Simulation summary

When a v_Ni[0] center in nickel(II) orthosilicate (space group No. 227) (Ni-rich chemical potentials) is calculated with r2SCAN+U, the defect formation enthalpy ΔHf is 4.72 eV.
We ran DFT (r2SCAN) on a v_Hf[0] center in Hf₂Zn (space group No. 139) (Hf-rich chemical potentials) (remark: ends as Zn on Hf's site beside a vacancy of Zn) and found that its defect formation enthalpy ΔHf is 2.28 eV.
We ran DFT (r2SCAN) on a neutral Ba vacancy in Ba2NiSi3 (space group P-62m) (site 3f at 0.29 0 0, Ba-rich) and found that its defect formation enthalpy ΔHf is 2.12 eV.
We ran DFT (r2SCAN) on a v_S[0] center in Ho₅S₇ (space group No. 12) (4i site at (0.04, 0, 0.79), S-rich conditions) and found that its defect formation enthalpy ΔHf is 4.89 eV.
When a Va_V[0] center in V₃Fe (space group No. 223) (V-rich chemical potentials) is calculated with DFT (r2SCAN), the defect formation enthalpy ΔHf is 3.36 eV.
When a v_Ni[0] center in nickel cobalt sulphide (space group No. 227) (Ni-rich chemical potentials) is calculated with DFT (r2SCAN), the defect formation enthalpy ΔHf is 1.78 eV.
When a v_P[0] center in Zn₂SnSiP₄ (space group No. 82) (P-rich chemical potentials) is calculated with DFT (r2SCAN), the defect formation enthalpy ΔHf is 2.51 eV.
When a neutral V vacancy in V6Si5 (space group Ibam) (site 8g at 0 0.31 0.25, V-rich) is calculated with DFT (r2SCAN), the defect formation enthalpy ΔHf is 2.16 eV.
When a neutral O vacancy in SnGeO4 (space group I41md) (site 8b at 0 0.19 0.27, O-rich) is calculated with DFT (r2SCAN), the defect formation enthalpy ΔHf is 4.32 eV.
When a neutral Ta vacancy in Sr2LaTa3O11 (space group Immm) (site 4i at 0 0 0.14, Ta-rich) is calculated with DFT (r2SCAN), the defect formation enthalpy ΔHf is 14.19 eV.
We ran DFT (r2SCAN) on a neutral Mg vacancy in Ba3MgNb2O9 (space group P-3m1) (Mg-rich) and found that its defect formation enthalpy ΔHf is 9.40 eV.
When a v_S[0] center in silver tetrathioarsenate (space group No. 31) (Wyckoff 2a, (x, y, z) = (0, 0.81, 0.15), S-rich chemical potentials) is calculated with DFT (r2SCAN), the defect formation enthalpy ΔHf is 0.61 eV.
We ran DFT (r2SCAN) on a neutral Sr vacancy in SrTiO3 (space group Imma) (Sr-rich) and found that its defect formation enthalpy ΔHf is 9.41 eV.
We ran DFT (r2SCAN) on a v_Zn[0] center in SrZn₅ (space group No. 191) (2c site (1/3, 2/3, 0), Zn-rich conditions) and found that its defect formation enthalpy ΔHf is 0.80 eV.
When a v_Co[0] center in YCo₁₂B₆ (space group No. 166) (Wyckoff position 18h (0.09, 0.91, 0.37), in the Co-rich limit) is calculated with DFT (r2SCAN), the defect formation enthalpy ΔHf is 1.46 eV.
When a v_Te[0] center in AgZn₂AlTe₄ (space group No. 121) (Te-rich chemical potentials) is calculated with r2SCAN+rVV10, the defect formation enthalpy ΔHf is 2.87 eV.